Calculated properties

Q: What does r²SCAN+D3(BJ) give for a 2D slab of SnHf2S4Se2 (Cm, monoclinic) (1 layer) (remark: doubtful)?
A: The electron affinity is 5.36 eV.

Task: estimate the r2SCAN meta-GGA result for a (11-20) slab of CaAl2Si2-type Mg2BaAs2 (6.7 Å film).
Answer: electron affinity 2.90 eV